DFT results

* ordered Cs3AuI1.5Br0.5 (C2): PET-OMat-S (machine-learned potential) shear modulus (Hill average) 4.19 GPa, Young's modulus (Hill average) 10.75 GPa, highest zone-centre vibration of the computed cell 68.39 cm⁻¹, energy of mixing from Cs3AuI2 and Cs3AuBr2 in the Immm structure 1.919 meV/atom, Poisson's ratio (Hill average) 0.282, longitudinal speed of sound in a polycrystal 1.839 km/s
* In3Al2NP4 (Imm2): SevenNet-l3i5 (machine-learned potential) shear modulus (Hill average) 33.59 GPa, Young's modulus (Hill average) 86.51 GPa, Poisson's ratio (Hill average) 0.288, Vickers hardness (empirical estimate) 5.073 GPa, longitudinal speed of sound in a polycrystal 5.209 km/s, transverse speed of sound in a polycrystal 2.845 km/s
* CuCsTe (P-6m2): PET-OMat-S (machine-learned potential) shear modulus (Hill average) 15.82 GPa, Young's modulus (Hill average) 39.17 GPa, elastic constant C11 60.54 GPa, elastic constant C12 19.10 GPa, elastic constant C13 8.78 GPa, elastic constant C33 38.51 GPa
* Mo2TeSe3 (C2/m): MACE-MPA-0+D3(BJ) (machine-learned potential) shear modulus (Hill average) 29.56 GPa, Young's modulus (Hill average) 75.10 GPa, highest zone-centre vibration of the computed cell 320.8 cm⁻¹, Poisson's ratio (Hill average) 0.271
* Mg2CdZnSe4 (Pmm2): DFT (PBEsol) shear modulus (Hill average) 17.40 GPa, Young's modulus (Hill average) 46.96 GPa, highest zone-centre vibration of the computed cell 290.4 cm⁻¹, Poisson's ratio (Hill average) 0.350, longitudinal speed of sound in a polycrystal 4.138 km/s, transverse speed of sound in a polycrystal 1.989 km/s
* aluminum nitride: PET-OMAD-S (machine-learned potential) shear modulus (Hill average) 117.1 GPa, Young's modulus (Hill average) 292.2 GPa, elastic constant C11 370.2 GPa, elastic constant C12 130.7 GPa, elastic constant C13 93.87 GPa, elastic constant C33 362.1 GPa [observed: shear modulus 127 GPa (ceramic), Young's modulus 340 GPa, C11 411 GPa (wurtzite, single crystal, Brillouin scattering), C12 149 GPa, C13 100 GPa, C33 395 GPa (wurtzite)]
* BaPdO3 (P6322): SevenNet-l3i5 (machine-learned potential) shear modulus (Hill average) 30.59 GPa, Young's modulus (Hill average) 81.24 GPa, elastic constant C11 98.51 GPa, elastic constant C12 58.63 GPa, elastic constant C13 50.48 GPa, elastic constant C33 228.2 GPa
* Rh4ZrMg3 (R-3m): PET-MAD-S 1.6 (machine-learned potential) shear modulus (Hill average) 72.95 GPa, Young's modulus (Hill average) 184.9 GPa, elastic constant C11 230.4 GPa, elastic constant C12 83.77 GPa, elastic constant C13 82.83 GPa, elastic constant C33 232.7 GPa
* AuSr2O2Cl (R-3m): vdW-DF2 shear modulus (Hill average) 16.91 GPa, Young's modulus (Hill average) 45.58 GPa, elastic constant C11 79.33 GPa, elastic constant C12 41.47 GPa, elastic constant C13 32.16 GPa
* Nb4CN3 (Fmm2): MACE-MPA-0 (machine-learned potential) shear modulus (Hill average) 138.9 GPa, Young's modulus (Hill average) 369.1 GPa, highest zone-centre vibration of the computed cell 575.4 cm⁻¹, energy of mixing from NbN and NbC in the P-6m2 structure 39.44 meV/atom, Poisson's ratio (Hill average) 0.329, longitudinal speed of sound in a polycrystal 8.266 km/s
* Mg3Sc2O6 (R3m): MACE-MPA-0+D3(BJ) (machine-learned potential) shear modulus (Hill average) 48.34 GPa, Young's modulus (Hill average) 129.6 GPa, elastic constant C11 217.7 GPa, elastic constant C12 138.3 GPa, elastic constant C13 77.20 GPa, elastic constant C33 205.6 GPa
* ordered CuIn0.5Ga0.5Te2 (I-42m): DFT (PBEsol) shear modulus (Hill average) 22.84 GPa, Young's modulus (Hill average) 59.99 GPa, elastic constant C11 72.77 GPa, elastic constant C12 43.55 GPa, elastic constant C13 43.91 GPa, elastic constant C33 72.73 GPa
* LiAlSe2 (R-3m): PET-OMat-S (machine-learned potential) shear modulus (Hill average) 28.83 GPa, Young's modulus (Hill average) 72.03 GPa, elastic constant C11 118.7 GPa, elastic constant C12 34.22 GPa, elastic constant C13 18.31 GPa, elastic constant C33 70.41 GPa
* AgPt2Ti (I4/mmm): PET-OMat-S (machine-learned potential) shear modulus (Hill average) 81.08 GPa, Young's modulus (Hill average) 213.7 GPa, elastic constant C11 256.4 GPa, elastic constant C12 169.1 GPa, elastic constant C13 154.5 GPa, elastic constant C33 292.4 GPa
* ordered LiCdP0.5Sb0.5 (R3m): r2SCAN meta-GGA shear modulus (Hill average) 29.97 GPa, Young's modulus (Hill average) 74.59 GPa, elastic constant C11 87.48 GPa, elastic constant C12 30.62 GPa, elastic constant C13 25.79 GPa
* Sn4AsSbBr2 (P2/m): PET-OMat-S (machine-learned potential) shear modulus (Hill average) 15.93 GPa, Young's modulus (Hill average) 41.49 GPa, Poisson's ratio (Hill average) 0.302, longitudinal speed of sound in a polycrystal 3.173 km/s, transverse speed of sound in a polycrystal 1.689 km/s, elastic Debye temperature 179.1 K
* BaSrCu2S2F2 (P4mm): DFT (PBEsol) shear modulus (Hill average) 34.84 GPa, Young's modulus (Hill average) 90.11 GPa, elastic constant C11 132.4 GPa, elastic constant C12 34.75 GPa, elastic constant C13 54.15 GPa
* ScCsTe2 (R-3m): SevenNet-l3i5 (machine-learned potential) shear modulus (Hill average) 12.30 GPa, Young's modulus (Hill average) 32.20 GPa, elastic constant C11 46.00 GPa, elastic constant C12 19.02 GPa, elastic constant C13 19.85 GPa, elastic constant C33 43.23 GPa
* NaAgPtCl6 (P312): DFT (PBEsol) shear modulus (Hill average) 4.80 GPa, Young's modulus (Hill average) 13.30 GPa, elastic constant C11 36.73 GPa, elastic constant C12 25.04 GPa, elastic constant C13 10.59 GPa
* TiVMoRu (F-43m): MACE-MPA-0 (machine-learned potential) shear modulus (Hill average) 91.69 GPa, Young's modulus (Hill average) 243.4 GPa, elastic constant C11 435.1 GPa, elastic constant C12 134.4 GPa, elastic constant C44 65.10 GPa, Poisson's ratio (Hill average) 0.327
* Be3Hg4Se2Te5 (R3m): PET-OMat-S (machine-learned potential) shear modulus (Hill average) 15.59 GPa, Young's modulus (Hill average) 41.49 GPa, elastic constant C11 53.33 GPa, elastic constant C12 29.30 GPa, elastic constant C13 30.22 GPa, elastic constant C33 92.07 GPa
* Al3Ga2InP6 (P-4m2): PET-OMAD-S (machine-learned potential) shear modulus (Hill average) 39.91 GPa, Young's modulus (Hill average) 102.3 GPa, elastic constant C11 140.9 GPa, elastic constant C12 33.16 GPa, elastic constant C13 59.90 GPa, elastic constant C33 113.9 GPa
* Sr4O2SBr2 (C2/m): DFT (PBEsol) shear modulus (Hill average) 9.40 GPa, Young's modulus (Hill average) 24.92 GPa, Poisson's ratio (Hill average) 0.326, longitudinal speed of sound in a polycrystal 2.988 km/s, transverse speed of sound in a polycrystal 1.518 km/s
* BiLiKCs (R3m): PET-OMat-S (machine-learned potential) shear modulus (Hill average) 4.65 GPa, Young's modulus (Hill average) 11.37 GPa, elastic constant C11 22.94 GPa, elastic constant C12 4.98 GPa, elastic constant C13 2.95 GPa, elastic constant C33 6.19 GPa